With PBEsol, we obtain for the (100) surface plane of N-melilite La$_{2}$Si$_{3}$N$_{4}$O$_{3}$ (3.9 Å film) a mean nearest-neighbor separation of 1.798 Å, a separation of the film's two opposite outermost atomic planes of 2.208 Å and a min. internuclear distance of 1.630 Å. Calculations on the (10$\bar{1}$0) surface plane of ordered Mg$_{0.5}$Zn$_{0.5}$O (No. 166) (5.3 Å film) with PBE yield a mean nearest-neighbor separation of 1.924 Å, a separation of the film's two opposite outermost atomic planes of 5.773 Å and a min. internuclear distance of 1.868 Å. With PBE, we obtain for the (10$\bar{1}$0) surface plane of Bi$_{2}$Ag$_{4}$Ca (No. 166) (5.6 Å film) a mean nearest-neighbor separation of 2.940 Å, a separation of the film's two opposite outermost atomic planes of 5.731 Å and a min. internuclear distance of 2.802 Å. Calculations on monoclinic Ge4SSeTe2(010) (Cm) (10.0 Å slab) with PBEsol yield a mean nearest-neighbor separation of 2.553 Å, a separation of the film's two opposite outermost atomic planes of 8.271 Å and a min. internuclear distance of 2.268 Å.